Computed values

Q: What does PBEsol ΔSCF on r2SCAN+rVV10 geometries give for a surface Mo atom (bonded to 2 H and 10 Mo; level with the adsorbate-free surface's top heavy atom) beside reacted SiH3 (split into SiH (on Mo) and 2 × H (on Mo)) on pristine molybdenum (110) substrate (adsorbed at a surface density of 0.89 × 10¹⁴ per cm²) (remark: its lab check passed, but had no case like this; other products may be lower)?
A: The core-level Mo 3d5/2 binding energy (from the Fermi level, calibrated to one measured line) is 227.80 eV and the core-level Mo 3d5/2 binding-energy shift (relative to the substrate's own line) is -0.10 eV.